Calculations on a C atom (in CF; bonded to F, and to N and Al of the surface) of reacted CF2 (split into CF (on Al and N) and F (on Al)) on bare AlN(10-10) (coverage 1.08 per nm²) with r²SCAN on r²SCAN+rVV10 geometries (remark: other products may be lower) yield a ground-state Bader charge of C of 0.85 e. Calculations on a C atom (in a molecule with no bond to the surface; bonded to 2 H and 2 C) of intact adsorbed EtCOOH on am-SiO2 with a surface OH concentration of 4.1 per nm² (0.69 nm⁻² coverage) with r²SCAN on r²SCAN+rVV10 geometries (remark: one small patch, and a learned potential made the glass; the surface is metastable, as it has a lower form) yield a ground-state Bader charge of C of 0.05 e, a final-state Bader charge of C, including the core-hole charge of -1.05 e and a change in adsorbate Bader electron population from the ground state to the core-hole state (overestimates electron transfer) of 0.07. With r²SCAN on r²SCAN+rVV10 geometries, we obtain for a C atom (bonded to H and 2 C; one of 4 alike) of intact adsorbed benzotriazole on Ir(111) with one fcc-bound O atom per four top-layer Ir atoms (2×2 periodicity) (0.98 nm⁻² coverage) (remark: a charge-transfer final state, so the main line may lie higher) a final-state Bader charge of C, including the core-hole charge of -1.26 e and a change in adsorbate Bader electron population from the ground state to the core-hole state (overestimates electron transfer) of 0.80. Calculations on a C atom (bonded to H and 2 N) of intact adsorbed imidazole on O-precovered Ru(0001) (0.25 ML, hcp sites, 2×2) (0.99 nm⁻² coverage) with r²SCAN on r²SCAN+rVV10 geometries yield a ground-state Bader charge of C of 1.08 e, a final-state Bader charge of C, including the core-hole charge of -0.23 e and a change in adsorbate Bader electron population from the ground state to the core-hole state (overestimates electron transfer) of 0.67. Calculations on a C atom (in C3H9Si; bonded to 3 H and Si; one of 3 alike) of the adsorbed product of the step Si-H* + SiMe3(NMe2) → Si-SiMe3* + HNMe2 on (0001) face of SiC (4H polytype) in which every outermost silicon atom carries one hydrogen atom (1.02 nm⁻² coverage) with r²SCAN on r²SCAN+rVV10 geometries (remark: the product may have lower forms) yield a ground-state Bader charge of C of -0.72 e, a final-state Bader charge of C, including the core-hole charge of -1.40 e and a change in adsorbate Bader electron population from the ground state to the core-hole state (overestimates electron transfer) of 0.36. With r²SCAN on r²SCAN+rVV10 geometries, we obtain for a C atom (in C6H6N; bonded to N and 2 C, and to Y of the surface) of the adsorbed product of the step OH* + aniline → NHPh* + H2O on surface-hydroxylated bixbyite-structured Y2O3(111) bearing 3.1 bridge-bonded OH per nm² (0.52 nm⁻² coverage) (remark: the product may have lower forms) a ground-state Bader charge of C of 0.54 e, a final-state Bader charge of C, including the core-hole charge of -0.77 e and a change in adsorbate Bader electron population from the ground state to the core-hole state (overestimates electron transfer) of 0.19. With r²SCAN on r²SCAN+rVV10 geometries, we obtain for a C atom (in CH3; bonded to 3 H, and to Zn of the surface) of reacted InMe3 (split into C2H6In (on O) and CH3 (on Zn)) on hydroxylated (0001) slab of wurtzite ZnO (bridging OH: 5.6 nm⁻²) (0.92 nm⁻² coverage) (remark: the slab has an unscreened polarization field; other products may be lower) a ground-state Bader charge of C of -0.35 e, a final-state Bader charge of C, including the core-hole charge of -1.17 e and a change in adsorbate Bader electron population from the ground state to the core-hole state (overestimates electron transfer) of 0.37. Calculations on a C atom (in C5H9O2; bonded to H, O and 2 C) of reacted acetylacetone (enol) (turned into C5H9O2 (with H from the slab, on Si)) on Si(111), with one H on each top Si atom (coverage 0.87 per nm²) with r²SCAN on r²SCAN+rVV10 geometries (remark: other products may be lower) yield a ground-state Bader charge of C of 0.51 e, a final-state Bader charge of C, including the core-hole charge of -0.61 e and a change in adsorbate Bader electron population from the ground state to the core-hole state (overestimates electron transfer) of 0.17.